{"formula": "vitreous Hf2Si2O5N2", "case": "reaction Si-N + NH3 → Si-NH2 + H-N of one molecule with one Si-N bond, at one 1.69 Å bond picked as typical, with the attacked Si bonded to 2 O and 2 N, and the leaving N to 3 Si at angles of 120° and 151° to the bond, with the molecule beside it, before it reacts", "xc": "r2SCAN+rVV10", "remark": "a learned potential made the glass; other bonds change too", "d(Si–N) between the attacked and leaving atoms [Å]": 1.69, "distance of the molecule's nitrogen atom from the attacked silicon atom [Å]": 4.74, "r(N_mol···H_transferred) [Å]": 1.02, "N(leaving)–H(transferred) distance [Å]": 5.03}
{"formula": "amorphous SiBCN network in which 8% of the atoms are hydrogen (simulation cell Si28B24N54C8H10)", "case": "reaction Si-N + H2 → Si-H + H-N of one molecule with one Si-N bond, at one 1.75 Å bond picked as typical, with the attacked Si bonded to 4 N, and the leaving N to 1 B and 2 Si at angles of 109° and 129° to the bond, with the molecule beside it, before it reacts", "xc": "r2SCAN+rVV10", "remark": "the glass is a bond-switching model", "d(Si–N) between the attacked and leaving atoms [Å]": 1.76, "internuclear distance r between the target silicon and the molecule's hydrogen atom that attacks it [Å]": 3.55, "internuclear distance r between the attacking and transferred H atoms of the molecule [Å]": 0.75, "N(leaving)–H(transferred) distance [Å]": 3.67}